First-principles data

With ωB97M-V//ωB97X-D3(BJ), we obtain for the gas-phase dissociation ZnCl(hmds)⁻ → Zn(hmds)⁻ + Cl (hmds: bis(trimethylsilyl)amido) (remark: not checked against measurements) an energy change on dissociation at 0 K of 3.57 eV.
With ωB97M-V//ωB97X-D3(BJ), we obtain for the gas-phase dissociation GeCl3(dmp)⁺ → GeCl3 + dmp⁺ (rearranged) (dmp: 3-dimethylaminopropyl) (remark: not checked against measurements) an energy change on dissociation at 0 K of 0.50 eV.
Calculations on the gas-phase dissociation tBuF⁺ → CH3CFCH3⁺ + CH3 (parent molecule: tert-butyl fluoride) with ωB97M-V//ωB97X-D3(BJ) (remark: not checked against measurements) yield an energy change on dissociation at 0 K of 0.42 eV.
With ωB97M-V//ωB97X-D3(BJ), we obtain for formation of the TaF5⁻ product ion from gas-phase TaF5(C2H4)⁻ by C2H4 loss (remark: not checked against measurements) an energy change on dissociation at 0 K of 0.96 eV.
Calculations on the gas-phase dissociation Cu(acac)2⁻ → Cu(acac) + acac⁻ (acac: acetylacetonato) with ωB97M-V//ωB97X-D3(BJ) (remark: not checked against measurements) yield an energy change on dissociation at 0 K of 1.59 eV.
With ωB97M-V//ωB97X-D3(BJ), we obtain for the gas-phase dissociation SnMe3(NCO)⁻ → SnMe3 + NCO⁻ (remark: not checked against measurements) an energy change on dissociation at 0 K of 0.85 eV.
Calculations on SiHF3⁻(g) → SiHF2⁻(g) + F(g) with ωB97M-V//ωB97X-D3(BJ) (remark: not checked against measurements; the ion is at best metastable) yield an energy change on dissociation at 0 K of 4.44 eV.
With ωB97M-V//ωB97X-D3(BJ), we obtain for the gas-phase dissociation SiH2(thf)⁺ → SiH2⁺ + THF (thf: tetrahydrofuran) (remark: not checked against measurements) an energy change on dissociation at 0 K of 3.34 eV.
Calculations on the gas-phase dissociation 1,3-C4F6⁺ → CF2CFCFCF + F⁺ (parent molecule: hexafluoro-1,3-butadiene) with ωB97M-V//ωB97X-D3(BJ) (remark: not checked against measurements) yield an energy change on dissociation at 0 K of 14.03 eV.
Calculations on the gas-phase dissociation GaMe2(tBu)⁻ → GaMe2 + tBu⁻ with ωB97M-V//ωB97X-D3(BJ) (remark: not checked against measurements; the ion is at best metastable) yield an energy change on dissociation at 0 K of 2.86 eV.
With ωB97M-V//ωB97X-D3(BJ), we obtain for the gas-phase dissociation ZnMe(tBu)⁻ → ZnMe + tBu⁻ (remark: not checked against measurements; more diffuse functions might bind the anion more; the ion is at best metastable) an energy change on dissociation at 0 K of 2.28 eV.
Calculations on the gas-phase dissociation HSCH2CH2SH⁻ (in loosely held pieces) → CH2SH⁻ + CH2SH (parent molecule: 1,2-ethanedithiol) with ωB97M-V//ωB97X-D3(BJ) (remark: not checked against measurements; the ion is at best metastable) yield an energy change on dissociation at 0 K of 2.44 eV.
Calculations on the gas-phase dissociation InMe(NMe2)2⁺ → InMe(NMe2)⁺ + NMe2 with ωB97M-V//ωB97X-D3(BJ) (remark: not checked against measurements) yield an energy change on dissociation at 0 K of 1.64 eV.
Calculations on the gas-phase dissociation tBuCOOH⁺ → CH3C(CH2)(CH3)C(O)OH⁺ (rearranged) + H (parent molecule: pivalic acid) with ωB97M-V//ωB97X-D3(BJ) (remark: not checked against measurements) yield an energy change on dissociation at 0 K of 1.12 eV.
With ωB97M-V//ωB97X-D3(BJ), we obtain for the gas-phase dissociation RuCpH(CO)2⁻ → RuCp(CO)2 + H⁻ (remark: not checked against measurements; the ion is at best metastable; a dipole-bound anion wouldn't show in this basis) an energy change on dissociation at 0 K of 2.33 eV.
Calculations on the gas-phase dissociation Ru(allyl)I⁺ → Ru(allyl) + I⁺ with ωB97M-V//ωB97X-D3(BJ) (remark: not checked against measurements; includes a large, rough spin-orbit shift; a ground state's spin is unsure) yield an energy change on dissociation at 0 K of 5.37 eV.